First-principles data

According to r2SCAN+rVV10, a free-standing (111) film of 5 cation layers cut from monoclinic (P21/c) ZrO2 (with 1 HCl taken up on each face per 49 Å² cell) (remark: not checked against measurements) has a surface stress along the cell's 7.33 Å edge (positive if tensile) of 3.96 N/m, a surface stress perpendicular to the cell's 7.33 Å edge (positive if tensile) of 0.77 N/m and a magnitude of the shear surface stress along the cell's 7.33 Å edge of 0.96 N/m.